DFT results

At the r2SCAN meta-GGA level, VCuRb2O4 (#216) shows a volumetric mass density of 3.89 g/cm^3, a formation energy with respect to competing phases of 173 meV per atom and a cohesive energy per atom of 4.60 eV per atom.
Experiment gives NiTi (B2, Pm-3m) a bulk modulus of 140 GPa. At the r2SCAN meta-GGA level, NiTi (#157) shows a bulk modulus K of 162 GPa.